First-principles data

compound	system	method	remark	E_a,rev [eV]
clean Si(001)-2×1 with rebonded SB steps	reaction Ge2H6(g) → Ge2H5* + H* (dissociative adsorption) at two neighbouring rebonded atoms at a step's foot (bare Si and bare Si), 4.73 nm² cell	rev-vdW-DF2//r2SCAN+rVV10	r2SCAN+rVV10 missed its lab check on barriers; a structure isn't fully relaxed; its electronic state is in doubt; the steps were kept buckled, though a level form with spins is lower in some methods	1.86